Computed values

DFT (r2SCAN) predicts that a Ge dopant on a Ga site (site 1 of 2) in In5Ga2As7 (Cm) (substitution level 1/6) has a unit cell dimension a of 7.360 Å, a unit-cell parameter b of 4.251 Å, a unit-cell parameter c of 24.33 Å, an average distance from the impurity site to the 4 nearest atoms of 2.569 Å and a volumetric strain based on volume per atom of 0.729 %.
DFT (r2SCAN) gives an Al dopant on a Hg site (site 1 of 3) in CdHgTe2 (Pm) (substitution level 1/6) a unit cell dimension a of 8.038 Å, a unit-cell parameter b of 4.669 Å, a unit-cell parameter c of 11.30 Å, an average distance from the impurity site to the 4 nearest atoms of 2.688 Å and a volumetric strain based on volume per atom of -0.084 %.
DFT (r2SCAN) predicts that Cd3In2O6 (R3m) has a unit cell dimension a of 3.554 Å and a unit-cell parameter c of 45.15 Å.
DFT (r2SCAN) predicts that Tl substituting for In in LaInAl (Pnma) (12.5% Tl) has a unit cell dimension a of 7.640 Å, a unit-cell parameter b of 4.665 Å, a unit-cell parameter c of 8.822 Å, an average distance from the impurity site to the 4 nearest atoms of 2.923 Å and a volumetric strain based on volume per atom of 0.078 %.